First-principles data

compound	space group	case	method	result
Mo2RhV3	P4/mmm, tetragonal	-	WC	mean density of states in a window of roughly ±0.2 eV centred on EF 0.841 states/eV per atom
Nb2V3Mo2	R-3m	(0001) surface, 6.2 Å film	r²SCAN	mean density of states in a window of roughly ±0.2 eV centred on EF 0.753 states/eV per atom; spin polarization near the Fermi level 5.96 %; largest on-site spin moment 2.400 μ_B